Calculated properties

When gaseous Co(CO)2(PH3) (name: dicarbonyl(phosphine)cobalt) is calculated with ωB97M-V//ωB97X-D3(BJ) (remark: not checked against measurements), the adiabatic EA is 0.74 eV.
We ran ωB97X-D3(BJ) on gaseous MoO2⁺ (doublet, cation of: molybdenum dioxide) and found that its ω_1 (harmonic, 3 modes in ascending order) is 356 cm^-1, its ω_2 (harmonic, 3 modes in ascending order) is 1056 cm^-1 and its ω_3 (harmonic, 3 modes in ascending order) is 1146 cm^-1.
When Pt on Al's site in CuAl2 in I4/mcm is calculated with PBEsol + defect scattering theory (remark: not checked against measurements), the direction-averaged residual resistivity per atomic percent in the dilute limit is 7.50 μΩ cm per at.%.
When O vacancy near the amorphous HfO₂/amorphous InGaZn₄O₇ interface (interface 1, depth 5.4 Å into a-HfO₂, first shell of 3 Hf, Fermi energy at the a-InGaZn₄O₇ VBM, molecular O₂ as reference) is calculated with HISS (remark: one site in one model; not checked against measurements), the ΔHf (q = +1) is 3.13 eV and the ΔHf (q = 0) is 7.20 eV.
We ran LAK on r2SCAN geometries on an O atom (bonded to 3 Ga and 1 Zn; 2.59 Å from the defect) at an O vacancy holding one H (charge -1; as H on metal; the missing O was bonded to 3 Ga; nearest metals Ga at 1.5 Å, Ga at 1.7 Å, Ga at 2.1 Å, Ga at 3.2 Å and Ga at 3.4 Å) in a-GaZnO (Ga:Zn = 5:1) (remark: such values missed their lab check; a learned potential made the glass; metals trap two of the electrons, and in HSE06 such forms are almost never as stable as charge +1) and found that its NQCC C_Q for ¹⁷O is 1.31 MHz.
We ran RPBE-D3//r2SCAN+rVV10 on AlMe2Cl adsorbed on the bare GaP(110) surface (adsorbed as the whole molecule, 0.80 per square nanometre) (remark: the same calculation in r2SCAN+rVV10 missed its lab check) and found that its adsorption energy relative to ½ [AlMe2Cl]2 is -0.91 eV.
When the reaction IrH(PF3)4(g) + 1/16 chd(g) → Ir(s) + 4 PF3(g) + 3/8 CH4(g) (chd: 1,3-cyclohexadiene) is calculated with r2SCAN+rVV10//rev-vdW-DF2 (remark: this method missed its lab check, putting depositions too far uphill), the ZPE-uncorrected reaction energy (electronic energies only) is 2.58 eV, the Gibbs free energy of reaction at 200 °C and 1 bar partial pressure of each gas is -0.14 eV, the Gibbs free energy of reaction at 300 °C and 1 bar partial pressure of each gas is -0.67 eV and the Gibbs free energy of reaction at 400 °C and 1 bar partial pressure of each gas is -1.18 eV.
We ran PBE0-D3(BJ)/SMD//B3LYP-D4 on the reaction of H₂O with Si(OH)(CH₂SiH₃)₃ in water to give SiH₃(CH₃) and Si(OH)₂(CH₂SiH₃)₂ (purely implicit solvation in pure water, undissociated molecules at 1 M) (remark: checked against only a few measurements) and found that its free-energy change ΔG from reactants to products at 25 °C is -89.2 kJ/mol.
We ran RPBE//rev-vdW-DF2 on the reaction CH4* → CH3* + H* on Al-terminated Al3Ta(110) and found that its activation energy from the adsorbed reactant is 1.83 eV and its transition-state level on the energy profile, with the gas-phase reactant as zero is 1.88 eV.
When the gas-phase dissociative ionization e⁻ + YCl3(NHMe2) → YCl3⁺ + HNMe2 + 2 e⁻ is calculated with B2GP-PLYP-D3(BJ)//ωB97X-D3(BJ) (remark: not checked against measurements), the thermochemical onset at 0 K is 12.39 eV.
We ran harmonic transition-state theory on optB88-vdW//rev-vdW-DF2 on CH₃CH₂CH₂* → CH₃CH₂CH* + H* on Rh(211) (remark: the same calculation in rev-vdW-DF2 missed its lab check on barriers) and found that its log10 of the forward rate constant in s⁻¹ at 200 °C is 10.3, its log10 of the forward rate constant in s⁻¹ at 300 °C is 10.8, its log10 of the forward rate constant in s⁻¹ at 400 °C is 11.1 and its common logarithm of the rate constant of the back reaction in s⁻¹ per site, at 300 °C and unit coverages is 8.1.
When a Cd dopant on an Al site (Cd_Al) in monoclinic InAl₇N₈ in No. 8 (chemically ordered alloy, 2a site, 4 N neighbors, mean bond length 1.91 Å) is calculated with r2SCAN with HSE06 band edges + a polaron self-interaction correction (remark: may be too deep; the host's gap may be too narrow; this method missed its lab check), the (0/-) thermodynamic transition level above the valence band edge is 1.13 eV and the (0/-) thermodynamic transition level below the conduction band edge is 3.40 eV.
We ran r2SCAN + SOC + Boltzmann transport with a constant mean free path on orthorhombic YRuSi in No. 62 (geometry optimized at the r²SCAN level, axis convention b < a < c) (remark: the same calculation in r2SCAN missed its lab check; so anisotropic that a polycrystal's value can lie far from the mean) and found that its apparent charge-carrier density from the modulus of the mean Hall constant at 295 K is 0.960 ×10²² cm⁻³ and its carrier Hall mobility normalised to a mean free path of 1 nm at 295 K is 3.79 cm2/V·s.
When the gas-phase reaction SnH3I → SnH2I + H is calculated with CCSD(T)//PBE0-D3(BJ), the enthalpy of bond dissociation at 298 K is 307.9 kJ/mol.
When randomly placed Ta vacancies in TaC in Fm-3m (12.0 per 100 lattice sites, or 24% of the Ta sites) is calculated with LDA on PBEsol geometries (remark: some light atoms bonded to each other), the N(EF) is 0.31 states/(eV atom).
We ran RPBE on rescaled r2SCAN geometries on an additional C atom in a-WSi₂ (in one cell, at the most stable site, with nearby atoms Si 1.89, Si 1.91, Si 1.91, W 2.14, W 2.15 Å away, without zero-point energy) (remark: not checked against measurements; a cell of the glass isn't fully settled; a learned potential made the glass) and found that its solution energy at the most stable site (per atom, from diamond) is 0.06 eV.
When F on O's site in hexagonal La2O3 in P-3m1 (charge 0, spin 1/2, on the O site with 6 La at a mean 2.73 Å, about C3v symmetry, nucleus: La with 7 O at 2.33 to 2.75 Å, 3.86 Å from the atom with the most spin, mean of 3 alike) is calculated with r2SCAN on HSE06 geometries (remark: this charge is never the stable one; the defect's images may have set the spin's place), the net unpaired spin inside the atomic Voronoi polyhedron is 0.007 electrons.
We ran r2SCAN+rVV10//rev-vdW-DF2 on the reaction SiBr2N(CH3)2* → SiBrN(CH3)2* + Br* on Si-terminated C54-TiSi2(111) (remark: not checked against measurements) and found that its reaction energy relative to isolated adsorbed species, without coadsorbate interactions is 0.20 eV.
When the gas-phase ion-pair formation e⁻ + TiCl4(SMe2) → TiCl4⁻ + Me2S⁺ + e⁻ is calculated with r2SCAN-D4//ωB97X-D3(BJ) (remark: not checked against measurements), the thermochemical onset at 0 K is 6.45 eV.
We ran ωB97X-D3(BJ) on gaseous SnCl2(NMe2)2⁻ (doublet, anion of: dichlorobis(dimethylamido)tin) and found that its zero-point energy correction is 4.495 eV.
When the aqueous reaction Si(NH2)2(SiH3)(NHSiH3) + H2O → SiH3(NH2) + Si(OH)(NH2)2(SiH3) (undissociated molecules at 1 mol/L in pure water, no explicit solvent) is calculated with DLPNO-CCSD(T)/CBS//B3LYP-D4 plus ωB97M-V/SMD solvation (remark: checked against only a few measurements), the free-energy change ΔG from reactants to products at 25 °C is -37.1 kJ/mol.
When the gas-phase reaction Mn(MeCp)(CO)3 → Mn(CO)3 + MeCp is calculated with a collision-limit estimate on r2SCAN-D4//PBE0-D3(BJ) (remark: not checked against measurements; a ground state's spin is unsure), the log10 of the upper limit to the high-pressure-limit rate constant (s⁻¹) at 200 °C is -29.1, the log10 of the upper limit to the high-pressure-limit rate constant (s⁻¹) at 300 °C is -20.1 and the log10 of the upper limit to the high-pressure-limit rate constant (s⁻¹) at 400 °C is -13.8.
We ran transition-state theory on r2SCAN+rVV10 on the reaction C3H9OSi* + H2O → C3H10OSi + OH* at a full inhibitor layer of (dimethylamino)trimethylsilane (bound by SiMe3(NMe2) + H* → SiC3H9* + C2H7N; 3.0 per nm²) on hydroxylated m-ZrO₂(1̄11) with 4.5 bridging OH/nm² (A = 1.33 nm², P = 10 Pa) (remark: this method missed its lab check on layers' densities and losses; a higher saddle may lie on the way) and found that its Arrhenius activation energy of the reaction from the adsorbed state at 250 °C is 0.81 eV, its log10 A (s⁻¹), reaction from the adsorbed state, 250 °C is 12.2, its log10 of the first-order rate constant for reaction of the adsorbed species, in s⁻¹, at 250 °C is 4.4, its base-10 logarithm of the reverse rate coefficient in s⁻¹ at 250 °C is 12.0 and its log10 γ (γ = reaction probability per collision) at 250 °C is -4.8.
We ran PBEsol ΔSCF on r2SCAN+rVV10 geometries on a Cl atom (bonded to Al and 2 Ru of the surface) of reacted ClF3 (split into Cl (on Al and Ru), F (on Al and Ru) and 2 × F (on Al)) on bare RuAl (110) substrate (areal coverage of 1.00 per square nanometer) (remark: not checked against measurements; other products may be lower) and found that its Cl 2p3/2 BE shift from Cl with 3 bonded F neighbors in ClF₃ vapor (WF of the adsorbate-free surface added) is -8.89 eV.